Computed values

formula	space group	system	functional	remark	change in relaxed work of separation per Si atom (bulk-to-surface segregation energy, negative if embrittling) [eV]	relative shift of the relaxed separation work from the pure-crystal value [%]	ideal work of separation to form two relaxed surfaces [J m⁻²]
AlRu	#221	decohesion at a (110) layer of silicon atoms substituting for ruthenium, 1 Si per 4 primitive 2D cells (1.99 nm⁻²), neutral cell, cleavage plane between layers 2.11 Å apart, both faces expose Ru and Al	r²SCAN+rVV10 on r²SCAN geometries	not checked against measurements; r2SCAN probably overstates the clean faces' magnetism	-1.45	-8.5	4.97